Calculated properties

At the PET-MAD-S 1.6 (machine-learned potential) level, neutral V_{F} (2-fold site) in CdF6K2Na in I4/m (30-atom supercell, elemental reference states) shows a formation energy of 1.2 eV.
At the optB88-vdW level, Al4Cu2NiPt in P4/mmm shows a density of states within about 0.4 eV of the Fermi level of 0.233 states/eV per atom.